Simulation summary

GGA-PBEsol predicts that cubic ZnAgPtSc (F-43m) (remark: without LO-TO splitting) has a highest Γ-point phonon frequency of 240 1/cm.
PET-OMAD-S (machine-learned potential) predicts that Zr3TiRh4 (P4/mmm) (remark: without LO-TO splitting) has a highest Γ-point phonon frequency of 249 1/cm.
MACE-MPA-0 (machine-learned potential) gives monoclinic Sr₆SeTe₅ (C2/m) (remark: without LO-TO splitting) a highest Γ-point phonon frequency of 141 1/cm.
MACE-MPA-0 (machine-learned potential) predicts that monoclinic In₂Pt₂Sr (C2/m) (remark: without LO-TO splitting) has a highest Γ-point phonon frequency of 142 1/cm.
PET-OMAD-S (machine-learned potential) gives monoclinic Al₂In₃P₄As (C2) (remark: without LO-TO splitting) a highest Γ-point phonon frequency of 418 1/cm.
PET-OMAD-S (machine-learned potential) predicts that tetragonal Sn₂PdMg₂ (I4₁/amd) (remark: without LO-TO splitting) has a highest Γ-point phonon frequency of 259 1/cm.
GGA-PBEsol predicts that rhombohedral Cd₅S₃Te₂ (R3m) (remark: without LO-TO splitting) has a highest Γ-point phonon frequency of 285 1/cm.
GGA-PBEsol predicts that Cd2HgZn2S5 (Cm) (remark: without LO-TO splitting) has a highest Γ-point phonon frequency of 317 1/cm.
GGA-PBEsol predicts that tetragonal La₅Se₄S (I4/mmm) (remark: without LO-TO splitting) has a highest Γ-point phonon frequency of 263 1/cm.
MACE-MPA-0 (machine-learned potential) gives hexagonal SnTiScN (P6₃mc) (remark: without LO-TO splitting) a highest Γ-point phonon frequency of 405 1/cm.
PET-MAD-S 1.6 (machine-learned potential) gives tetragonal ZnAgAuPt (P4mm) (remark: without LO-TO splitting) a highest Γ-point phonon frequency of 197 1/cm.
MACE-MPA-0 (machine-learned potential) gives monoclinic V₂Se₃ (Cm) (remark: without LO-TO splitting) a highest Γ-point phonon frequency of 235 1/cm.
SevenNet-0 (machine-learned potential) predicts that monoclinic VCoS₃ (P2₁/m) (remark: without LO-TO splitting) has a highest Γ-point phonon frequency of 363 1/cm.
PET-OMAD-S (machine-learned potential) predicts that Ti4AuIn3 (P4/mmm) (remark: without LO-TO splitting) has a highest Γ-point phonon frequency of 232 1/cm.
MACE-MPA-0 (machine-learned potential) predicts that tetragonal Ni₂YSiP (I4mm) (remark: without LO-TO splitting) has a highest Γ-point phonon frequency of 372 1/cm.
SevenNet-0 (machine-learned potential) predicts that rhombohedral Au₃RbSi (R3m) (remark: without LO-TO splitting) has a highest Γ-point phonon frequency of 245 1/cm.
GGA-PBEsol gives trigonal TiSi₂C₃ (P3m1) (remark: without LO-TO splitting) a highest Γ-point phonon frequency of 817 1/cm.
SevenNet-0 (machine-learned potential) predicts that monoclinic InCuSrS₃ (P2₁/m) (remark: without LO-TO splitting) has a highest Γ-point phonon frequency of 261 1/cm.
GGA-PBEsol gives CsRb2LaF6 (C2/m) (remark: without LO-TO splitting) a highest Γ-point phonon frequency of 424 1/cm.
MACE-MPA-0 (machine-learned potential) predicts that cubic GaIrRuV (F-43m) (remark: without LO-TO splitting) has a highest Γ-point phonon frequency of 224 1/cm.
PET-OMat-S (machine-learned potential) gives trigonal In₂AgNi₂ (P3m1) (remark: without LO-TO splitting) a highest Γ-point phonon frequency of 223 1/cm.
GGA-PBEsol predicts that tetragonal CoRh₄Ir₅ (P4/mmm) (remark: without LO-TO splitting) has a highest Γ-point phonon frequency of 261 1/cm.
GGA-PBEsol gives rhombohedral InSc₂Se (R-3m) (remark: without LO-TO splitting) a highest Γ-point phonon frequency of 278 1/cm.
GGA-PBEsol gives monoclinic CsC₂N₅ (C2/c) (remark: without LO-TO splitting) a highest Γ-point phonon frequency of 2255 1/cm.
SevenNet-0 (machine-learned potential) gives hexagonal AuYSi (P-6m2) (remark: without LO-TO splitting) a highest Γ-point phonon frequency of 308 1/cm.
MACE-MPA-0 (machine-learned potential) predicts that rhombohedral Al₂In₂BAs₅ (R3m) (remark: without LO-TO splitting) has a highest Γ-point phonon frequency of 459 1/cm.
GGA-PBEsol gives rhombohedral CoCuS₂ (R-3m) (remark: without LO-TO splitting) a highest Γ-point phonon frequency of 442 1/cm.
PET-MAD-S 1.6+D3(BJ) (machine-learned potential) predicts that rhombohedral HgCd₄S₂Se₃ (R3m) (remark: without LO-TO splitting) has a highest Γ-point phonon frequency of 286 1/cm.
EAM (force field) predicts that Co2Pd2Ni (R3m) (remark: without LO-TO splitting) has a highest Γ-point phonon frequency of 289 1/cm.
rVV10 predicts that rhombohedral Ga₂MgTe₄ (R-3m) (remark: without LO-TO splitting) has a highest Γ-point phonon frequency of 234 1/cm.
PET-OMat-S (machine-learned potential) predicts that tetragonal AlFeO₄ (I4₁md) (remark: not the ground state; without LO-TO splitting) has a highest Γ-point phonon frequency of 682 1/cm.
r²SCAN gives rhombohedral InAu₂SbBi₂ (R3m) (remark: without LO-TO splitting) a highest Γ-point phonon frequency of 128 1/cm.